Calculated properties

α-cristobalite SiO2(101) with 4.9 single silanols per nm², band of the rock of CH3 bonded to O (2 modes per cell) at the reacting site after the step O-H* + SiMe3(OMe) → O-SiMe2(OMe)* + CH4, 1.6 nm² cell; rev-vdW-DF2 (remark: not checked against measurements; the product may have lower forms); absolute IR intensity A per cell (E-field perpendicular to the surface) 2.3 km/mol